hydroxylated α-cristobalite SiO$_2$(101) (single silanols, 4.9 OH/nm²), band of the Hf-O stretch of O bonded to C and Hf (2 modes per cell) at the reacting site after the step O-H* + Hf(OMe)4 → O-Hf(OMe)3* + MeOH, cell area 1.6 nm² | DFT (PBEsol) (remark: such values missed their lab check in r2SCAN+rVV10; the product may have lower forms; less sure, as it couples to atoms that were held) | intensity-weighted ⟨ν̃_harm⟩ 475 1/cm